Calculated properties

Task: estimate the DFT (r2SCAN) result for hexagonal Ba2CrNbO6 in P63/mmc, no. 194.
Answer: calculated VBM–CBM gap 1.72 eV

Q: What does DFT (r2SCAN) give for triclinic Hf27Zr26RuN54 in P-1, no. 2?
A: The cell volume per atom is 11.8 Å³/atom.

Q: What does hybrid DFT (HSE06) give for rhombohedral La3BiS6 in R-3, no. 148?
A: The calculated VBM–CBM gap is 3.08 eV.

Q: What does DFT (r2SCAN) give for orthorhombic Pd3Ag4 (015) in Immm, no. 71?
A: The specific surface energy is 1.28 J/m2.